1. reduced-density amorphous InGaZnO₄ (ρ = 5.53 g cm⁻³), O atom (bonded to 2 In and 1 Zn; 3.94 Å from the defect) at interstitial H (charge +1; as a hydroxyl; nearest metals Zn at 2.5 Å, Ga at 2.7 Å, In at 2.8 Å, Zn at 2.9 Å and Zn at 3.0 Å): HSE06 on r2SCAN geometries (remark: such values missed their lab check; a learned potential made the glass) NQCC C_Q for ¹⁷O 5.30 MHz